Calculated properties

When tetragonal Ta5VPt2 (space group No. 115) is calculated with r²SCAN, the atomic volume is 16.7 Å³ per atom.
We ran r²SCAN shifted to the HSE06 gap on cubic Cu6SnWSe8 (space group No. 216) and found that its long-wavelength index of refraction is 2.96, its optical dielectric constant is 8.78, its refractive index at a wavelength of 589 nm is 3.38, its direct absorption onset at α = 1 μm⁻¹ is 1.07 eV, its calculated absorption edge offset above E_g is 0.01 eV and its direct absorption onset at α = 10 μm⁻¹ is 2.05 eV.
When triclinic Sr3Ca3Ru4O14 (space group No. 1) is calculated with r²SCAN, the heat of formation is -2.24 eV per atom.
When SrMg6Zn3 (space group P21/m) is calculated with r²SCAN, the 4d-projected local density of states at the Fermi level per eV per strontium atom is 0.92 and the 3d-projected local density of states at the Fermi level per eV per zinc atom is 0.005.
We ran r²SCAN on hexagonal Hf3NiBe2Al3 (space group No. 189) and found that its calculated band gap including spin-orbit coupling is 0.00 eV.
We ran r²SCAN on orthorhombic TiMn2Pt3 (space group No. 65) and found that its ρ × λ (worst axis) is 20.5 ×10⁻¹⁶ Ω m² and its transport spin polarisation is -4 %.
When monoclinic K2Tl2CrCl6 (space group No. 12) is calculated with r²SCAN+U+rVV10, the avg. Bader vol. (K) is 20.8 Å^3, the avg. Bader vol. (Tl) is 33.2 Å^3, the avg. Bader vol. (Cr) is 12.2 Å^3 and the avg. Bader vol. (Cl) is 32.8 Å^3.
We ran r²SCAN+rVV10 on K2CuAs (space group Cmcm) and found that its electric field gradient V_zz at K is -1.19 ×10²¹ V/m², its asymmetry parameter η of the K EFG tensor is 0.05, its abs(C_Q) for K is 1.74 MHz, its highest nuclear quadrupole resonance frequency of potassium is 0.868 MHz, its electric field gradient V_zz at Cu is -8.86 ×10²¹ V/m² and its asymmetry parameter η of the Cu EFG tensor is 0.04.
When rhombohedral SrAg2Se2 (space group No. 166) is calculated with r²SCAN shifted to the HSE06 gap, the calculated absorption edge offset above E_g is 0.03 eV, the direct absorption onset at α = 10 μm⁻¹ is 2.78 eV, the 589 nm absorption coefficient due to k-conserving transitions is 7.8 per μm and the maximum theoretical PV efficiency for a 0.5-micrometer-thick absorber (direct absorption only) is 24.8 %.
We ran r²SCAN on trigonal Ti4CAs2P (space group No. 164) and found that its CIELAB lightness is 76, its a* coordinate in CIELAB color space is 1, its b* (CIELAB color) is 4 and its colour coordinate C* (CIELAB) is 4.
When LiPaZrS4 (space group Imma) is calculated with r²SCAN, the electric field gradient V_zz at Li is -0.03 ×10²¹ V/m², the electric field gradient V_zz at Zr is 2.70 ×10²¹ V/m², the asymmetry parameter η of the Zr EFG tensor is 0.13, the abs(C_Q) for Zr is 11.5 MHz and the highest nuclear quadrupole resonance frequency of zirconium is 3.43 MHz.
When trigonal Y3BiSe2 (space group No. 164) is calculated with r²SCAN+rVV10, the Im ε_inter at ħω = 0.5 eV is 25, the Im ε_inter at ħω = 0.75 eV is 35, the Im ε_inter at ħω = 1 eV is 15, the Im ε_inter at ħω = 1.25 eV is 8.6, the Im ε_inter at ħω = 1.5 eV is 5.8 and the Im ε_inter at ħω = 2 eV is 6.7.